First-principles data

PBEsol predicts that a two-dimensional crystal of SnPtSe4 (lattice parameters set to SnPtS4 values) has an electron affinity of 4.6 eV.

PBEsol predicts that a two-dimensional crystal of Sb4S3SeTe2 (uniaxial strain of +1% parallel to the shortest primitive vector) (remark: doubtful) has an electron affinity of 4.6 eV.

PBE gives a sheet of CdI2 an electron affinity of 3.9 eV.

PW91 gives a two-dimensional crystal of Ga2Te2ClI (+1.5% equibiaxial in-plane strain) (remark: doubtful) an electron affinity of 4.2 eV.

r²SCAN predicts that a two-dimensional crystal of zirconium disulfide has an electron affinity of 5.2 eV.

MS2 gives a two-dimensional crystal of ScInSb2S6 (remark: doubtful) an electron affinity of 4.6 eV.

PBE predicts that a two-dimensional crystal of ordered TiS1.5Se0.5 (uniaxial strain of -2% parallel to the shortest primitive vector) (remark: doubtful) has an electron affinity of 5.9 eV.

HSE06@PBE predicts that a two-dimensional crystal of LiBiCl4 (+1.5% equibiaxial in-plane strain) has an electron affinity of 4.5 eV.